monoclinic CsK(H6TeO6)(SO4) [P21/c] by r2SCAN meta-GGA → m_e* at 15° from c 0.97 m₀, m_n* at 15° to the bc-plane normal 1.0 m₀, electron mass parallel to the b-axis 1.1 m₀
trigonal RbLiSiF6 [P312] by r2SCAN meta-GGA → in-plane (ab) electron effective mass 0.63 m₀, electron mass parallel to the c-axis 0.73 m₀
orthorhombic cesium thiocyanate (CsSCN) [Pnma] by r²SCAN+rVV10 → electron effective mass along a 0.70 m₀, electron mass parallel to the c-axis 0.80 m₀, electron mass parallel to the b-axis 4.2 m₀
Ti3Pd4As4 [I-42m] by r2SCAN meta-GGA → in-plane (ab) electron effective mass 1.1 m₀, electron mass parallel to the c-axis 0.86 m₀
Ca3Cr3(PO4)4 [P-1] by r²SCAN+U → m_e* at 5° from c 16 m₀
tetragonal NaCd2AlS4 [I-42m] by r2SCAN meta-GGA → in-plane (ab) electron effective mass 0.24 m₀, electron mass parallel to the c-axis 0.26 m₀
rhombohedral Na4Ce3NdS8 [R-3m] by r2SCAN meta-GGA → in-plane (ab) electron effective mass 2.7 m₀, electron mass parallel to the c-axis 1.9 m₀
trigonal Pu3TeBr7 [P3m1] by r²SCAN+rVV10 → in-plane (ab) electron effective mass 18 m₀, electron mass parallel to the c-axis 46 m₀
RbAuF4 [I4/mcm] by r2SCAN meta-GGA → in-plane (ab) electron effective mass 8.8 m₀, electron mass parallel to the c-axis 3.2 m₀
ThOSe [P4/nmm] by r2SCAN meta-GGA → in-plane (ab) electron effective mass 0.40 m₀, electron mass parallel to the c-axis 1.1 m₀
trigonal SnP3O9 [P312] by r2SCAN meta-GGA → in-plane (ab) electron effective mass 1.3 m₀, electron mass parallel to the c-axis 2.4 m₀
HoVO4 [I41/a] by r2SCAN meta-GGA → in-plane (ab) electron effective mass 2.3 m₀, electron mass parallel to the c-axis 11 m₀
rhombohedral RbBiBe2F8 [R32] by r2SCAN meta-GGA → in-plane (ab) electron effective mass 2.7 m₀
trigonal BiZrTaO6 [P-31c] by r2SCAN meta-GGA → in-plane (ab) electron effective mass 1.1 m₀, electron mass parallel to the c-axis 0.58 m₀
orthorhombic Cs2HfSeS2 [Cmcm] by r²SCAN+rVV10 → electron mass parallel to the c-axis 0.28 m₀, electron effective mass along a 2.4 m₀, electron mass parallel to the b-axis 10 m₀
monoclinic Y2OTe2 [C2/m] by r²SCAN+rVV10 → electron mass parallel to the b-axis 0.19 m₀, m_e* at 3° from c 0.29 m₀, m_n* at 3° to the bc-plane normal 4.4 m₀
monoclinic Ba2Cu2NpS5 [C2/m] by r2SCAN meta-GGA → electron mass parallel to the b-axis 3.4 m₀, m_e* (18° from c*) 11 m₀
monoclinic C16H12CdCl2N4O2 [C2/c] by r²SCAN+rVV10 → electron mass parallel to the b-axis 2.6 m₀, m_e* (3° from c*) 20 m₀
tetragonal CdSiN2 [I-42d] by r2SCAN meta-GGA → in-plane (ab) electron effective mass 0.33 m₀, electron mass parallel to the c-axis 0.34 m₀
rhombohedral Li2PbUO6 [R3] by r2SCAN meta-GGA → in-plane (ab) electron effective mass 2.3 m₀, electron mass parallel to the c-axis 0.92 m₀
tetragonal MgHg2CdS4 [I-42m] by r²SCAN+rVV10 → in-plane (ab) electron effective mass 0.15 m₀, electron mass parallel to the c-axis 0.16 m₀
monoclinic Cs3KV2Br9 [C2/m] by r²SCAN+U+rVV10 → effective mass of electrons at an angle of 17° to [101] 13 m₀
BaSr3Sn4O12 [Pm] by r2SCAN meta-GGA → m_e* at 8° from c 0.30 m₀, electron mass parallel to the b-axis 0.34 m₀, m_n* at 8° to the bc-plane normal 0.35 m₀
tetragonal Ba3Lu2O5F2 [I4/mmm] by r2SCAN meta-GGA → in-plane (ab) electron effective mass 0.52 m₀, electron mass parallel to the c-axis 0.64 m₀